Computed values

ωB97X-D3(BJ) predicts that the gas-phase insertion MoH2Cp2 + SiCl2 → MoH(SiHCl2)Cp2 has a Hirshfeld (stockholder) charge of molybdenum in the product of 0.32 e and a Hirshfeld (stockholder) charge of silicon in the product of 0.15 e. ωB97X-D3(BJ) gives the gas-phase reaction between MoO2Br2 and SiH4 yielding the addition product MoO(SiH3)(OH)Br2 a Hirshfeld (stockholder) charge of molybdenum in the product of 0.70 e. ωB97X-D3(BJ) gives the gas-phase addition MoOF4 + NH3 → Mo(NH2)(OH)F4 a Hirshfeld (stockholder) charge of molybdenum in the product of 1.05 e. ωB97X-D3(BJ) predicts that the gas-phase reaction Mo(CO)5 + Si(OH)(CH3)(OSiH3)2 → MoH(OSi(CH3)(OSiH3)2)(CO)5 (second reactant: a molecular model of a silanol beside a methyl; surface modeled: a low-k organosilicate) (remark: the product's new H bridges the metal and a ligand's carbon) has a Hirshfeld (stockholder) charge of molybdenum in the product of 0.35 e. ωB97X-D3(BJ) predicts that the gas-phase reaction between MoO2I2 and CH3OH yielding the addition product MoO(CH3O)(OH)I2 has a Hirshfeld (stockholder) charge of molybdenum in the product of 0.81 e. ωB97X-D3(BJ) gives the gas-phase reaction between MoO2Cl2 and SiH4 yielding the addition product MoH(O)(SiH3O)Cl2 a Hirshfeld (stockholder) charge of molybdenum in the product of 0.83 e and a Hirshfeld (stockholder) charge of silicon in the product of 0.40 e. ωB97X-D3(BJ) gives the gas-phase reaction between MoOCl4 and CH3OH yielding the addition product Mo(CH3O)(OH)Cl4 a Hirshfeld (stockholder) charge of molybdenum in the product of 0.83 e. ωB97X-D3(BJ) gives the gas-phase insertion MoOCl3 + SiCl2 → MoO(SiCl3)Cl2 a Hirshfeld (stockholder) charge of molybdenum in the product of 0.63 e and a Hirshfeld (stockholder) charge of silicon in the product of 0.20 e. ωB97X-D3(BJ) predicts that the bimolecular gas-phase insertion step SiH2 + MoO2F2 → MoO2(SiH2F)F (remark: a species has a lower, rearranged form) has a Hirshfeld (stockholder) charge of molybdenum in the product of 0.88 e and a Hirshfeld (stockholder) charge of silicon in the product of 0.30 e. ωB97X-D3(BJ) gives the gas-phase reaction MoO2Br2 + SiCl(OSiH3)3 → MoO(OSi(OSiH3)3)Br2Cl (second reactant: a molecular model of a chloride; surface modeled: silica) (remark: the new group bends back onto the metal, which a surface may not allow) a Hirshfeld (stockholder) charge of molybdenum in the product of 0.84 e and a net atomic charge on the product's reaction-site Si from Hirshfeld population analysis of 0.59 e. ωB97X-D3(BJ) predicts that the gas-phase reaction MoOCl4 + Si(O)(OSiH3)2 → MoO(OSiCl(OSiH3)2)Cl3 (second reactant: a molecular model of a silanone, which is an Si=O; surface modeled: silica) (remark: the new group bends back onto the metal, which a surface may not allow) has a Hirshfeld (stockholder) charge of molybdenum in the product of 0.86 e and a net atomic charge on the product's reaction-site Si from Hirshfeld population analysis of 0.55 e. ωB97X-D3(BJ) predicts that gas-phase CH3OH activation by MoCl4 through oxidative addition to yield MoH(CH3O)Cl4 has a Hirshfeld (stockholder) charge of molybdenum in the product of 0.72 e. ωB97X-D3(BJ) predicts that the bimolecular gas-phase insertion step SiCl2 + MoO2Br2 → MoO2(SiBrCl2)Br (remark: a species has a lower, rearranged form) has a Hirshfeld (stockholder) charge of molybdenum in the product of 0.74 e and a Hirshfeld (stockholder) charge of silicon in the product of 0.18 e. ωB97X-D3(BJ) gives the gas-phase reaction MoOF4 + B(OH)(OSiH3)2 → Mo(OB(OSiH3)2)(OH)F4 (second reactant: a molecular model of boron's hydroxyl; surface modeled: silica) a Hirshfeld (stockholder) charge of molybdenum in the product of 1.11 e. ωB97X-D3(BJ) predicts that the gas-phase oxidative addition Mo(CO)5 + HI → MoHI(CO)5 has a Hirshfeld (stockholder) charge of molybdenum in the product of 0.23 e. ωB97X-D3(BJ) predicts that the gas-phase reaction between MoO2Br2 and BCl3 yielding the addition product MoO(BCl2O)Br2Cl has a Hirshfeld (stockholder) charge of molybdenum in the product of 0.83 e and a Hirshfeld (stockholder) charge of boron in the product of 0.20 e.